formula	symmetry	system	functional	remark	result
CoSi	P213	free-standing 0.66 nm thick (100) film, 12 atomic layers, both faces Co/Si-terminated and cut 0.87 Å above the next Co/Si layer, with 5.2 H atoms/nm² adsorbed in an ordered layer on the top face	DFT (r2SCAN)	magnetic here, unlike the bulk, perhaps spuriously	H height above the topmost atom of the film 1.10 Å; shortest H(ads)–Co interatomic distance 1.66 Å; shortest H(ads)–Si interatomic distance 1.67 Å
interstitial H in non-crystalline Ga-Zn oxide of metal ratio Ga:Zn = 1:5	-	-1 charge state, H–Zn bond lengths 1.63 Å and 1.69 Å, shortest H···O distance 2.72 Å	DFT (r2SCAN)	a learned potential made the glass; this method's wavenumbers just missed their lab check	highest harmonic vibrational frequency of H 1673 cm^-1; Bader charge of the hydrogen atom -0.45 e
C2H5(a) → C2H4(a) + H(a) on the Mo(321) facet	-	-	rev-vdW-DF2	not checked against measurements	reaction energy with each species adsorbed separately -0.42 eV
Ga-site Ge with added H close to the a-Al2O3/a-InGaZnO4 interface	-	at a depth of 2.2 Å in amorphous InGaZnO4 from interface 1	hybrid DFT (HSE06)	one site in one model	total spin magnetic moment (q = +2) 0.00 Bohr magnetons
AlN	-	carbon dopant on an aluminum site (C_Al), charge +2, spin 1/2, about Cs symmetry, nucleus: Al with 4 N at 1.88 to 1.90 Å, 3.37 Å from the atom with the most spin	r2SCAN on HSE06 geometries	the isotropic part lacks core polarization	isotropic ²⁷Al HFCC 0.72 MHz; b(²⁷Al) = (A_∥ − A_iso)/2 0.61 MHz
amorphous Ga-Zn oxide (Ga:Zn = 1:1)	-	metal with the most spin at interstitial H (charge 0; with a neutral H atom or a hole on O)	LAK on r2SCAN geometries	a learned potential made the glass; the isotropic part lacks core polarization; such forms are almost never the stable ones; some sites aren't minima in HSE06; some sites ionize in HSE06	isotropic ⁶⁷Zn hyperfine coupling (mean over 8 sites where that is Zn) -26.0 MHz; isotropic ⁶⁷Zn hyperfine coupling (lowest of 8 sites where that is Zn) -57.0 MHz; isotropic ⁶⁷Zn hyperfine coupling (highest of 8 sites where that is Zn) 29.0 MHz; scatter (1σ) of the isotropic ⁶⁷Zn hyperfine coupling (over 8 sites where that is Zn) 28 MHz
V_O defect in the interface region of a-Al2O3 on a-In3GaZn2O8	-	1.4 Å into the amorphous Al2O3 from interface 2, total charge 0, reaction: the O vacancy + H2 → 2 H on its cations	DFT (r2SCAN)	one path at one site in one model; not checked against measurements	relative energy of the transition state (zero: separated neutral site and H2 gas molecule) 1.43 eV; FS energy referenced to the separated reactants, neutral site and gas-phase H2 -0.86 eV
Ni	Fm-3m	interstitial F, ferromagnetic, under 1 bar of F2, if no compound forms	r2SCAN on rescaled RPBE geometries	not checked against measurements; this functional tends to overestimate metals' moments	log₁₀ c_eq (dissolved F atoms per host atom, T = 100 °C) -19.6; log₁₀ c_eq (dissolved F atoms per host atom, T = 400 °C) -12.8; log₁₀ c_eq (dissolved F atoms per host atom, T = 800 °C) -9.6
α-cristobalite SiO2(101) with 4.9 single silanols per nm²	-	band of the torsion of OH bonded to Si (mixed with the rock of CH3 bonded to N; the highest in wavenumber of 3 such; one mode per cell) at the reacting site after the step O-H* + SiMe2(NMe2)2 → O-SiMe(NMe2)2* + CH4, 1.6 nm² cell	r2SCAN+rVV10	the product may have lower forms	share of the assigned vibration in the band 50 %
V_Te–N_Te vacancy–substitution complex, coplanar, in isolated monolayer 2H-MoTe2	-	-	rev-vdW-DF2	not checked against measurements	pair binding energy for neutral pair from neutral constituents (positive means attraction) 0.11 eV
wurtzite AlN alloyed with Mg and Mo at 12.5% and 4.17% of the cation sites, respectively	-	relaxed lattice parameters and positions (zero stress), one Al40Mg6Mo2N48 SQS, no configurational averaging	r2SCAN+rVV10	this method missed its lab check	piezoelectric coupling coefficient k_t^2 10.6 %
orthorhombic Si2N2O	Cmc21, No. 36	vacancy-hydrogen pair (V_N–H_i), charge -2, C1 symmetry, local vibrational mode: the only one, mainly a stretch of Si-H	RPBE at r2SCAN's lattice	-	harm. freq. 1801 cm^-1